Computed values

We ran transition-state theory on optB88-vdW//r2SCAN+rVV10 on the reaction [C4H9S]* + Hf(NMe2)4 → NMe2* + [C4H9S]Hf(NMe2)3 (Hf(NMe2)4 = tetrakis(dimethylamido)hafnium) at a full inhibitor layer of butanethiol (bound by BuSH → C4H9S* + H*; 0.7 per nm²) on amorphous SiO₂ dried to 1.4 free OH per nm², with strained Si atoms exposed (1.45 nm² surface unit cell, gas-phase pressure of 10 Pa) (remark: not checked against measurements; an unconfirmed saddle; one patch of a glass that a learned potential made; the slab has a lower form; with estimated vibrations) and found that its log10 of the rate constant of the reaction from the adsorbed state in s⁻¹ (250 °C) is -2.4.

When the reaction SiMe2Cl2 → SiC2H6Cl* + Cl* (SiMe2Cl2 = dichlorodimethylsilane) on amorphous Si3N4 with 4.3 NH2 and 4.3 NH per nm² (1.16 nm² cell, gas at 10 Pa) is calculated with transition-state theory on HSE06-D3(BJ)//r2SCAN+rVV10 (remark: r2SCAN+rVV10 missed its lab check on sticking probabilities; its edge-sharing tetrahedra may be unusually reactive; one patch of a glass that a learned potential made; the slab has a lower form; with estimated vibrations), the log10 of the rate constant of the reaction from the adsorbed state in s⁻¹ (250 °C) is 4.0.